First-principles data

| crystal | space group | functional | result |
|---|---|---|---|
| C14H15Br2NO | P-1 | r²SCAN+rVV10 | mean Bader charge (C) 0.15 e; mean Bader charge (H) 0.04 e; mean Bader charge (O) -1.26 e; mean Bader charge (N) -1.28 e; mean Bader charge (Br) -0.09 e |
| C2H2CdIN3S | No. 60 | r²SCAN+rVV10 | mean Bader charge (Cd) 1.06 e; mean Bader charge (C) 0.96 e; mean Bader charge (N) -0.99 e; mean Bader charge (H) 0.34 e; mean Bader charge (S) -0.17 e; mean Bader charge (I) -0.52 e |
| BiKTe2O8 | No. 15 | r2SCAN | mean Bader charge (K) 0.88 e; mean Bader charge (Bi) 2.12 e; mean Bader charge (Te) 3.42 e; mean Bader charge (O) -1.23 e |
| YRhIn4 | Cmcm | r2SCAN | mean Bader charge (Y) 1.63 e; mean Bader charge (Rh) -1.21 e; mean Bader charge (In) -0.11 e |
| Pd9Mn2Cr | No. 123 | r2SCAN | mean Bader charge (Cr) 1.03 e; mean Bader charge (Mn) 0.99 e; mean Bader charge (Pd) -0.33 e |
| Rh6TiGe | No. 123 | r2SCAN | mean Bader charge (Ti) 1.57 e; mean Bader charge (Rh) -0.34 e; mean Bader charge (Ge) 0.49 e |
| Ru6Zr5Hf | No. 71 | r2SCAN | mean Bader charge (Hf) 1.55 e; mean Bader charge (Zr) 1.56 e; mean Bader charge (Ru) -1.56 e |
| Zr11Sc | No. 191 | r2SCAN | mean Bader charge (Sc) 1.28 e; mean Bader charge (Zr) -0.12 e |
| RaLa2ZnO5 | I4/mcm | r2SCAN | mean Bader charge (Ra) 1.59 e; mean Bader charge (La) 2.08 e; mean Bader charge (Zn) 1.19 e; mean Bader charge (O) -1.39 e |
| Tb4Si3S12 | No. 14 | r2SCAN | mean Bader charge (Tb) 2.00 e; mean Bader charge (Si) 2.73 e; mean Bader charge (S) -1.35 e |
| LiRbN2H4S2O6 | No. 2 | r2SCAN | mean Bader charge (Rb) 0.91 e; mean Bader charge (Li) 0.91 e; mean Bader charge (N) -1.39 e; mean Bader charge (H) 0.46 e; mean Bader charge (S) 3.90 e; mean Bader charge (O) -1.45 e |
| GaScCa2Se5 | No. 36 | r2SCAN | mean Bader charge (Ca) 1.54 e; mean Bader charge (Sc) 1.81 e; mean Bader charge (Ga) 1.05 e; mean Bader charge (Se) -1.19 e |
| MgWO6Te | No. 146 | r²SCAN+rVV10 | mean Bader charge (Mg) 1.76 e; mean Bader charge (W) 3.03 e; mean Bader charge (Te) 2.48 e; mean Bader charge (O) -1.21 e |
| BaPt2In9 | P6/mmm | r2SCAN | mean Bader charge (Ba) 1.28 e; mean Bader charge (Pt) -1.30 e; mean Bader charge (In) 0.15 e |
| AgCu3 | No. 2 | r2SCAN | mean Bader charge (Cu) 0.04 e; mean Bader charge (Ag) -0.13 e |
| C7H10O5 | No. 4 | r²SCAN+rVV10 | mean Bader charge (C) 0.59 e; mean Bader charge (H) 0.18 e; mean Bader charge (O) -1.17 e |
| Al4Ce | No. 139 | r2SCAN | mean Bader charge (Ce) 1.29 e; mean Bader charge (Al) -0.32 e |
| RhRu3Y4 | No. 123 | r2SCAN | mean Bader charge (Y) 1.53 e; mean Bader charge (Ru) -1.52 e; mean Bader charge (Rh) -1.54 e |
| AgPdC2O6 | No. 2 | r2SCAN | mean Bader charge (Ag) 0.83 e; mean Bader charge (Pd) 1.37 e; mean Bader charge (C) 2.36 e; mean Bader charge (O) -1.15 e |
| Rh4GeSb3 | No. 6 | r2SCAN | mean Bader charge (Rh) -0.47 e; mean Bader charge (Ge) 0.36 e; mean Bader charge (Sb) 0.50 e |
| Pt3TaLa2Si4 | No. 115 | r2SCAN | mean Bader charge (La) 1.59 e; mean Bader charge (Ta) 1.00 e; mean Bader charge (Pt) -1.79 e; mean Bader charge (Si) 0.29 e |
| Zr6IrIn2 | P-62m | r2SCAN | mean Bader charge (Zr) 1.00 e; mean Bader charge (Ir) -2.75 e; mean Bader charge (In) -1.63 e |
| CoCdF6 | No. 148 | r²SCAN+U | mean Bader charge (Cd) 1.59 e; mean Bader charge (Co) 2.02 e; mean Bader charge (F) -0.60 e |
| BiPbPd2 | No. 8 | r2SCAN | mean Bader charge (Pd) -0.42 e; mean Bader charge (Pb) 0.45 e; mean Bader charge (Bi) 0.39 e |
| ScY2Rb3Te6 | No. 12 | r²SCAN+rVV10 | mean Bader charge (Rb) 0.77 e; mean Bader charge (Y) 1.88 e; mean Bader charge (Sc) 1.74 e; mean Bader charge (Te) -1.30 e |
| TiCuAu2 | Pmmn | r2SCAN | mean Bader charge (Ti) 1.59 e; mean Bader charge (Cu) 0.10 e; mean Bader charge (Au) -0.84 e |
| GaZn2O2N | No. 36 | r2SCAN | mean Bader charge (Zn) 1.23 e; mean Bader charge (Ga) 1.76 e; mean Bader charge (O) -1.31 e; mean Bader charge (N) -1.60 e |
| CuNi2La | No. 160 | r2SCAN | mean Bader charge (La) 1.43 e; mean Bader charge (Ni) -0.49 e; mean Bader charge (Cu) -0.45 e |
| TiKCsS3 | No. 15 | r²SCAN+rVV10 | mean Bader charge (Cs) 0.81 e; mean Bader charge (K) 0.81 e; mean Bader charge (Ti) 1.85 e; mean Bader charge (S) -1.16 e |
| ZnFeHf2 | No. 123 | r2SCAN | mean Bader charge (Hf) 1.21 e; mean Bader charge (Fe) -1.28 e; mean Bader charge (Zn) -1.14 e |
| Nb2CrS6 | No. 12 | r²SCAN+rVV10 | mean Bader charge (Cr) 1.35 e; mean Bader charge (Nb) 1.95 e; mean Bader charge (S) -0.87 e |
| K2PaI2Br4 | C2/m | r²SCAN+rVV10 | mean Bader charge (K) 0.87 e; mean Bader charge (Pa) 2.24 e; mean Bader charge (I) -0.63 e; mean Bader charge (Br) -0.68 e |